{"formula": "trigonal ordered MoS0.25Se1.75", "sg": "P3m1, #156", "case": "Se_Mo× (site 4 of 4), vs. pure elements, 36 atoms/cell", "xc": "LDA", "remark": "doubtful: it includes the strain energy of another functional's geometry", "ΔEf [eV]": 4.83}